{"formula": "monoclinic C4H16ClN8NpO6", "sg": "No. 15", "xc": "r²SCAN+rVV10 shifted to the HSE06 gap", "onset of direct absorption at 1 per μm [eV]": 6.17, "calculated onset above band gap [eV]": 1.93, "onset of direct absorption at 10 per μm [eV]": 7.79, "direct absorption at 589 nm [per μm]": 0.00, "efficiency of an ideal solar cell 0.5 μm thick by direct absorption [%]": 0.0}
{"formula": "Ca2SnO4", "sg": "Pbam", "xc": "r²SCAN shifted to the HSE06 gap", "onset of direct absorption at 1 per μm [eV]": 4.68, "calculated onset above band gap [eV]": 0.18, "onset of direct absorption at 10 per μm [eV]": 5.57, "direct absorption at 589 nm [per μm]": 0.00, "efficiency of an ideal solar cell 0.5 μm thick by direct absorption [%]": 0.0}